According to hybrid DFT (HSE06), the N interstitial in corundum (Al$_2$O$_3$) (charge 0, spin 1/2, about C1 symmetry, nucleus: Al with 6 O at 1.72 to 1.98 Å, 2.51 Å from the atom with the most spin) (remark: the isotropic part lacks core polarization) has a principal ²⁷Al hyperfine value (smallest in size) of 9.23 MHz, a principal ²⁷Al hyperfine value (middle in size) of 9.71 MHz and a principal ²⁷Al hyperfine value (largest in size) of 18.8 MHz.
At the hybrid DFT (HSE06) level, an Al vacancy defect in wurtzite AlN [P6$_3$mc, hexagonal] (charge -1, spin 1, about Cs symmetry, nucleus: Al with 4 N at 1.87 to 1.89 Å, 1.87 Å from the atom with the most spin, mean of 2 alike) (remark: the isotropic part lacks core polarization) shows a principal ²⁷Al hyperfine value (smallest in size) of -13.2 MHz, a principal ²⁷Al hyperfine value (middle in size) of -14.7 MHz and a principal ²⁷Al hyperfine value (largest in size) of -15.1 MHz.